{"compound": "thortveitite-type scandium pyrosilicate", "system": "Se_Sc center, 1 out of 8", "method": "PBEsol", "substitution energy [eV]": 9.87}
{"compound": "Pb3SSeTe", "space_group": "P3m1, trigonal", "system": "Bi_Se center (site 2 of 2), 1 out of 6", "method": "r2SCAN+rVV10", "remark": "doubtful", "substitution energy [eV]": 2.22}